{"formula": "one additional Br atom incorporated in an amorphous Ti42Si8N50 matrix", "case": "in one cell, at the most stable site, with nearby atoms Ti 2.53, Ti 2.61, Ti 2.65, N 2.80, Ti 2.81 Å away, without zero-point energy", "xc": "RPBE on rescaled r2SCAN geometries", "remark": "not checked against measurements; the glass itself settled at a site, which makes this unsure; a cell of the glass isn't fully settled; a most stable site has a host atom moved to another place, and a lower one may have been missed; a learned potential made the glass", "solution energy at the most stable site (per atom, from Br2 gas) [eV]": -0.77}